First-principles data

Compound & Symmetry & Case & Functional & Energy of substitution [eV] \\
\hline
Y6P3TeSe2 & P-1 & As substituting for P (site 2 of 2), 1 in 9 & GGA-PBEsol & 0.29 \\